Simulation summary

| Compound | Space group | Method | Remark | Result |
|---|---|---|---|---|
| TiV3W2 | #164 | r2SCAN | - | formation energy 0.01 eV per atom |
| Ba2NiSbO6 | #225 | r2SCAN+U | - | magnetization 0.088 T; P(E_F) 97 % |
| Eu(SCN)2 | #15 | r2SCAN | - | magnitude of the S quadrupole coupling constant 35.3 MHz; highest zero-field quadrupole resonance frequency of the S nuclei 17.7 MHz |
| ScMgCo | I4mm | r2SCAN | - | real permittivity ε′ at 633 nm 1.8; imaginary part of the dielectric function at 633 nm 19 |
| MgTiSiO5 | #9 | r2SCAN | - | energy separation between the two highest valence bands 0.00 eV |
| Y3AgSiSe7 | P63 | r2SCAN | - | EFG tensor eigenvalue V_zz for Ag 16.4 ×10²¹ V/m²; asymmetry parameter of the electric field gradient at Ag 0.00; EFG tensor eigenvalue V_zz for Y -4.65 ×10²¹ V/m²; asymmetry parameter of the electric field gradient at Y 0.39; EFG tensor eigenvalue V_zz for Si -0.88 ×10²¹ V/m²; asymmetry parameter of the electric field gradient at Si 0.00 |
| VMoPt14 | #123 | r2SCAN | - | theoretical energy band gap 0.00 eV |
| Ba2Rh3IrSn4 | #115 | r2SCAN | - | interband contribution to ε_2 at 3 eV 7.2; interband contribution to ε_2 at 5 eV 6.4 |
| NbVWMo | #216 | r2SCAN | - | volume 15.6 Å³ per atom |
| C3H6O2 | #14 | r2SCAN+rVV10 | - | minimum H–O interatomic distance 1.01 angstrom; minimum C–H interatomic distance 1.09 angstrom; minimum C–O interatomic distance 1.23 angstrom |
| C13H10BrN5O8 | P1 | r2SCAN+rVV10 | - | theoretical min. direct gap 2.10 eV |
| Eu2GeS4 | #11 | r2SCAN | - | average Eu Bader charge 1.53 e; average Ge Bader charge 1.39 e; average S Bader charge -1.11 e |
| Cs2BeBr4 | P21/m | HSE06 | - | theoretical min. direct gap 5.75 eV; theoretical electronic band gap E_g with SOC included 5.66 eV |
| Ti3Bi | #223 | r2SCAN | metallic, and in good metals electrons carry most of the heat | ratio of bulk to shear moduli (K/G) 1.99; speed of sound (longitudinal) 4.83 km/s; transverse acoustic velocity 2.65 km/s; mean sound speed 2.95 km/s; T_D 331 K; minimum lattice contribution to the thermal conductivity 0.80 W/(m·K) |
| Ti4RuAg | #123 | r2SCAN | - | Ti 3d PDOS at E_F (states/eV/Ti atom) 0.49; Ru 4d PDOS at E_F (states/eV/Ru atom) 0.18; Ag 4d PDOS at E_F (states/eV/Ag atom) 0.039 |
| HfNb2Al | #11 | r2SCAN | - | Hf 5d PDOS at E_F (states/eV/Hf atom) 0.95; Nb 4d PDOS at E_F (states/eV/Nb atom) 0.77; Al 3p PDOS at E_F (states/eV/Al atom) 0.31 |
| RbBeTiSe3 | P21/m | r2SCAN+rVV10 | - | EFG tensor eigenvalue V_zz for Rb -3.93 ×10²¹ V/m²; asymmetry parameter of the electric field gradient at Rb 0.96; magnitude of the Rb quadrupole coupling constant 12.7 MHz; highest zero-field quadrupole resonance frequency of the Rb nuclei 7.25 MHz; EFG tensor eigenvalue V_zz for Be -0.15 ×10²¹ V/m²; asymmetry parameter of the electric field gradient at Be 0.25 |
| Ba5Nb2O9(O2) | #15 | r2SCAN | - | effective mass of electrons at an angle of 10° to the normal of the ab plane 1.3 m0; b-axis electron effective mass 2.7 m0; electron effective mass in a direction tilted 10 degrees from the a axis 4.5 m0 |
| KTlCo2Cl6 | C2/c | r2SCAN+U+rVV10 | - | average K Bader charge 0.85 e; average Tl Bader charge 0.77 e; average Co Bader charge 1.24 e; average Cl Bader charge -0.68 e |
| MgRhCu4 | #216 | r2SCAN | - | formation energy -0.08 eV per atom |
| LiLaMo2O8 | #82 | r2SCAN | - | energy separation between the two highest valence bands 0.00 eV |
| Ca5Mg | #65 | r2SCAN | - | plasma energy 3.78 eV; root-mean-square Fermi velocity 4.45 ×10⁵ m/s; interconnect figure of merit ρλ 16.6 ×10⁻¹⁶ Ω m²; smallest intraband plasma frequency 3.50 eV; largest intraband plasma frequency 3.99 eV; ρλ product along the best axis 15.1 ×10⁻¹⁶ Ω m² |
| Y2CoRu3 | #166 | r2SCAN | - | width of the energy range where the principal components of Re ε differ in sign 0.00 eV; mean imaginary part of the interband dielectric function from 800 to 2500 nm 57 |
| Sr2FeRh2 | #15 | r2SCAN | - | minimum Fe–Rh interatomic distance 2.46 angstrom; minimum Sr–Rh interatomic distance 3.13 angstrom |